First-principles data

BaCu₂GaSe₄ (#121); r2SCAN; resistivity times mean free path along worst axis: 63.8 ×10⁻¹⁶ Ω m²; spin polarisation of current: -15 %
KHg₂F₇ (#65); r2SCAN; resistivity times mean free path along worst axis: 141 ×10⁻¹⁶ Ω m²; spin polarisation of current: -34 %
Sc₅AgGa₄ (#123); r2SCAN; resistivity times mean free path along worst axis: 55.1 ×10⁻¹⁶ Ω m²
Zr₈VSn₂ (#71); r2SCAN; resistivity times mean free path along worst axis: 29.0 ×10⁻¹⁶ Ω m²; spin polarisation of current: 1 %